Calculated properties

With HSE06 on r2SCAN geometries, we obtain for an O atom (neighbours Zn at 1.83 Å (which has 3 O), In at 2.16 Å (5 O), In at 2.21 Å (5 O); 3.89 Å from the defect) at an O vacancy (charge +1; the missing O was bonded to 3 In and 1 Ga; nearest metals In at 2.3 Å, Ga at 2.3 Å, In at 2.4 Å, In at 2.5 Å and In at 3.6 Å) in low-density non-crystalline InGaZnO4 (mass density 4.75 g/cm³) (remark: a learned potential made the glass; this form is never the stable one in HSE06) a s-orbital spin population in the atom's PAW sphere of 0.004 electrons and a p-projected spin density integrated over the atomic PAW sphere of 0.070 electrons.